We ran DFT (r2SCAN) on monoclinic Ru2CuAl6 (No. 15) (uniaxial ε_[010] = -1.5%, ε⊥ = 0) and found that its mean distance to the closest neighbouring atom is 2.496 angstrom, its min. Ru–1NN distance is 2.491 angstrom and its distance from Ru to its farthest first-shell neighbor is 2.516 angstrom.